DFT results

| formula | symmetry | case | method | remark | result |
|---|---|---|---|---|---|
| CoSe | P63/mmc | - | PBE+rVV10L | - | density of states within about 0.2 eV of the Fermi energy 0.921 states/eV per atom |
| EuAg3Hg2 | Cmmm | - | DFT (PBEsol) | doubtful | density of states within about 0.2 eV of the Fermi energy 0.812 states/eV per atom; spin polarization around the Fermi energy 43.69 % |
| NiPtSe2 | P-3m1 | on the lattice of ZnPtSe2 | DFT (PBE) | - | density of states within about 0.2 eV of the Fermi energy 0.838 states/eV per atom; ⟨vF⟩ 3.965 10⁵ m/s |
| AgCu2Al3 | Fmm2 | - | vdW-DF-C09 | - | density of states within about 0.2 eV of the Fermi energy 0.298 states/eV per atom |
| SnAlGe2 | Pmm2 | - | DFT (PBEsol) | - | density of states within about 0.2 eV of the Fermi energy 0.398 states/eV per atom; ⟨vF⟩ 9.467 10⁵ m/s |
| Fe3GeS4O | P-6m2 | - | DFT (PBE) | - | density of states within about 0.2 eV of the Fermi energy 1.051 states/eV per atom; spin polarization around the Fermi energy -46.70 %; highest spin magnetic moment among all atomic sites 3.270 μB |
| BiRuO3 | R3c | - | LAK | - | density of states within about 0.2 eV of the Fermi energy 0.631 states/eV per atom |
| Zn2Bi | P6/mmm | - | DFT (PBE) | doubtful | density of states within about 0.2 eV of the Fermi energy 0.415 states/eV per atom |
| L12 Pt3Sn | Pm-3m | - | DFT (PBE) | - | density of states within about 0.2 eV of the Fermi energy 0.293 states/eV per atom; ⟨vF⟩ 3.163 10⁵ m/s; G_Hill 58.94 GPa; Young's modulus E in the Hill approximation 160.6 GPa; elastic stiffness c11 260.5 GPa; elastic stiffness c12 161.8 GPa |
| NbMoPt6 | P-6m2 | -2% uniaxial strain along [0001] | DFT (PBEsol) | - | density of states within about 0.2 eV of the Fermi energy 0.640 states/eV per atom; strain energy per atom 7.301 meV atom⁻¹; σ (uniaxial, tension positive) -7.442 GPa |
| MoReS2Se2 | P-6m2 | +1% biaxial strain in the (0001) plane | DFT (PBE) | - | density of states within about 0.2 eV of the Fermi energy 0.561 states/eV per atom |
| NbCrSi | P-62m | +1.6% uniaxial strain along [11-20] | DFT (PBEsol) | - | density of states within about 0.2 eV of the Fermi energy 0.524 states/eV per atom; strain energy per atom 2.923 meV atom⁻¹; σ (uniaxial, tension positive) 4.412 GPa |
| TiNbRu4NiAl3 | Amm2 | - | LDA (VWN) | - | density of states within about 0.2 eV of the Fermi energy 0.424 states/eV per atom |
| P | Cmce | - | PBE+D3(BJ) | - | density of states within about 0.2 eV of the Fermi energy 0.044 states/eV per atom |
| Pt2GeSi | Pmc21 | +2% biaxial strain in the (001) plane | DFT (PBEsol) | - | density of states within about 0.2 eV of the Fermi energy 0.259 states/eV per atom; strain energy per atom 8.483 meV atom⁻¹; direction-averaged in-plane stress σip (positive for tension) 4.459 GPa |
| YPbPO | P4/mmm | - | DFT (PBE) | - | density of states within about 0.2 eV of the Fermi energy 0.198 states/eV per atom; ⟨vF⟩ 5.432 10⁵ m/s; G_Hill 41.26 GPa; Young's modulus E in the Hill approximation 104.6 GPa; elastic stiffness c11 146.8 GPa; elastic stiffness c12 68.84 GPa |
| purple plague (AuAl2) | Fm-3m | - | LAK | - | density of states within about 0.2 eV of the Fermi energy 0.294 states/eV per atom; ⟨vF⟩ 11.31 10⁵ m/s |
| ZrTi2VC4 | Pmmm | -1.2% biaxial strain in the (001) plane | PBE+SOC | - | density of states within about 0.2 eV of the Fermi energy 0.315 states/eV per atom |
| Mo2CrN3 | P-6m2 | - | r2SCAN meta-GGA | - | density of states within about 0.2 eV of the Fermi energy 0.646 states/eV per atom |
| TiIrSi2 | Pmn21 | - | r2SCAN meta-GGA | - | density of states within about 0.2 eV of the Fermi energy 0.481 states/eV per atom |
| ScGe2GaTe5 | P3m1 | - | rVV10 | - | density of states within about 0.2 eV of the Fermi energy 0.419 states/eV per atom |
| Co2GeSi | P4/mmm | at 8 GPa | revTPSS | - | density of states within about 0.2 eV of the Fermi energy 0.458 states/eV per atom; spin polarization around the Fermi energy -14.93 %; highest spin magnetic moment among all atomic sites 0.510 μB |
| HFeS2 | Cmcm | - | DFT (PBEsol) | doubtful | density of states within about 0.2 eV of the Fermi energy 0.656 states/eV per atom |
| IrRuGeSi | Pmn21 | - | DFT (PBE) | - | density of states within about 0.2 eV of the Fermi energy 0.338 states/eV per atom |
| Ta4MoS10 | - | freestanding sheet, +1.6% biaxial strain in its plane | DFT-LDA | - | density of states within about 0.2 eV of the Fermi energy 0.524 states/eV per atom |
| HfZr2Ni3Al3 | Amm2 | +2.25% biaxial strain in the (001) plane | DFT (PBE) | - | density of states within about 0.2 eV of the Fermi energy 0.494 states/eV per atom |
| VSnSe4 | P3m1 | - | DFT-LDA | - | density of states within about 0.2 eV of the Fermi energy 0.441 states/eV per atom; spin polarization around the Fermi energy 65.62 %; highest spin magnetic moment among all atomic sites 1.179 μB |
| SnSi2 | Imma | - | r2SCAN meta-GGA | doubtful | density of states within about 0.2 eV of the Fermi energy 0.063 states/eV per atom |
| Pb2Si3C2Ge3 | R3m | - | DFT-LDA | - | density of states within about 0.2 eV of the Fermi energy 0.194 states/eV per atom |
| TaWTe8 | P422 | - | r2SCAN meta-GGA | - | density of states within about 0.2 eV of the Fermi energy 0.301 states/eV per atom |
| TiNbCo4 | F-43m | - | DFT (PBE) | - | density of states within about 0.2 eV of the Fermi energy 1.499 states/eV per atom |
| ZrCrO5 | Pm | on the lattice of ZrMoO5 | DFT (PBEsol) | doubtful | density of states within about 0.2 eV of the Fermi energy 0.197 states/eV per atom |